DFT results

Formula, Space group, Method, Formation enthalpy [eV per atom]
Cu2ZnSiTe3S, Cm, r2SCAN, -0.31
Bi4SnS7, P-3m1, r²SCAN+rVV10, -0.42